Computed values

[HSE06 (relaxed in HSE06)] interstitial H in amorphous In2O3 (in cells of 150 atoms), mean over samples (remark: a learned potential made the glass; the activation energy is too high, to judge by measurements on In-Ga-Zn oxides): migration energy for long-range transport measured from the global-minimum site, charge state +1 = 1.35 eV